Computed values

Formula & Symmetry & Case & Theory & on-site spring constant k$_{min}$ of phosphorus in the most compliant direction [eV/Å²] & on-site force constant of P along the intermediate principal axis [eV/Å²] & Largest eigenvalue of the on-site force-constant matrix of P [eV/Å²] \\
\hline
AlSb & F-43m & P on Al's site, charge +1, 1 unpaired electron & r2SCAN & 6.8 & 6.8 & 7.3 \\